DFT (PBEsol) run on Q³ α-cristobalite SiO2(101) surface (4.9 SiOH nm⁻²), band of the Ru-C stretch of C bonded to O and Ru (one mode per cell) at the reacting site after the step O-Ru(C5H5)(CO)2* + H2O → O-Ru(OH)(CO)2* + CpH (earlier: RuCpEt(CO)2 binds at O-H and loses Et as C2H6), lateral cell size 1.6 nm² (remark: the product may have lower forms) finished: average length of the stretching bonds = 1.785 Å